Calculated properties

Calculations on the (111) face of K₃BiO (P1, triclinic) with DFT-r2SCAN yield a surface energy per unit area of 0.22 J m-2.
Calculations on the (121) face of Mg₂SnS₄ (Pnma, orthorhombic) with DFT-r2SCAN yield a surface energy per unit area of 0.53 J m-2.